First-principles data

According to PBEsol+D3(BJ), bismuth-site zinc in a sheet of dibismuth tritelluride (Bi₂Te₃) (dopant: Zn, 25%) has a computed max. energy gap near EF of 1.114 eV and a computed energy separation between the highest filled and lowest empty states of 0.000 eV. At the PBE level, cobalt-site iron in Co₂NiSi₆ [P-3m1] (dopant: Fe, 12.5%) shows a cell parameter a of 3.794 Å, a length of lattice vector c of 9.347 Å, an average bond length at the dopant site (8 nearest neighbors) of 2.312 Å and an atomic volume change ΔΩ/Ω0 of 0.141 %. At the PBEsol level, GeLiTl(10-10) [P6₃mc] (t_film = 3.9 Å) shows a mean nearest-neighbour distance of 2.793 Å, a vertical distance between the film's topmost and bottommost nuclei of 3.982 Å and a shortest interatomic distance of 2.718 Å. According to PET-OMat-S (machine-learned potential), Co₂Ni₂Pd₃Pt [Amm2] has a transverse elastic wave velocity in the polycrystal of 2.613 km s⁻¹ and a θD^el of 366.6 K. At the PBEsol level, a (001) slab of yttrium orthoniobate (YNbO₄) [P2/c] (t_film = 10.5 Å) shows a surface energy σ of 1.0 J m⁻². According to LDA, a slab cut parallel to the (001) plane of CuNi₃Pt₂ (t_film ≈ 12 Å, surface ∥ parent {101}_tet, Ir replacing the outermost Ni) has a mean nearest-neighbour distance of 2.502 Å, a vertical distance between the top and bottom atoms of 11.33 Å and a shortest interatomic distance between a substituted site and the remainder of the film of 2.553 Å. According to WC, ordered AlAs₀.₂₅P₀.₇₅ [P-43m] has a hole effective mass mh* harmonically averaged over directions of 0.305 m_e. According to SevenNet-0 (machine-learned potential), ordered Hf₀.₇₅Zr₀.₂₅Al₃ [Amm2] has an average volume per atom of 17 A^3/atom. When In0.5Al0.25Ga0.25P (alloy, F-43m) is measured, the band gap is 2.25 eV (disordered alloy, at direct-indirect crossover composition). At the HSE06@PBE level, ordered In₀.₅Al₀.₂₅Ga₀.₂₅P [Cm] shows a computed energy band gap of 2.0 eV. According to r²SCAN, ordered Ta₀.₅Nb₀.₅Al₃(010) [C2/m] (t_film = 9.6 Å) (remark: doubtful: it includes the strain energy of another functional's geometry) has a surface energy σ of 2.2 J m⁻². According to PW91, oxygen-site phosphorus (site 1 of 2) in yttrium indate (YInO₃) [R32] (1-in-18 replacement) has a total magnetic moment per cell of 1 Bohr magnetons and a largest local spin magnetic moment μ_spin of 0.273 Bohr magnetons. At the PBEsol level, CuPt-ordered GaP₀.₅As₀.₅(11-20) [R3m] (t_film = 7.8 Å) shows an E_vac − E_CBM of 4.1 eV.